Simulation summary

α-cristobalite SiO2(101) with 4.9 single silanols per nm², band of the O-H stretch of OH bonded to Si (2 modes per cell) at the reacting site before the step O-H* + SiH3(NiPr2) → O-SiH3* + HNiPr2, 1.6 nm² cell; rev-vdW-DF2; d_avg of the bonds involved in the stretching mode: 0.976 Å
surface-hydroxylated α-Al2O3(0001) with bridge-bonded OH at an areal density of 15.3 nm⁻², band of the symmetric C-H stretch of CH3 bonded to Si (2 modes per cell) at the reacting site after the step O-H* + SiMe2(NMe2)2 → O-SiMe2(NMe2)* + HNMe2, supercell cross-section 1.4 nm²; r2SCAN+rVV10 (remark: the product may have lower forms); d_avg of the bonds involved in the stretching mode: 1.095 Å; longitudinal Cartesian force constant between the bonded atoms: 29.9 eV/Å²
GaN(0001), with H on three in four of the top Ga atoms, band of the Ga-H stretch of GaH bonded to three N (9 modes per cell), supercell cross-section 1.0 nm²; rev-vdW-DF2 (remark: the slab has an unscreened polarization field); d_avg of the bonds involved in the stretching mode: 1.559 Å
a-Si3N4 with NH2 and NH surface densities of 4.3 and 4.3 nm⁻², band of the symmetric N-H stretch of NH2 bonded to Si (3 modes per cell), supercell cross-section 1.2 nm²; r2SCAN+rVV10 (remark: one small patch, and a learned potential made the glass); d_avg of the bonds involved in the stretching mode: 1.013 Å; longitudinal Cartesian force constant between the bonded atoms: 41.3 eV/Å²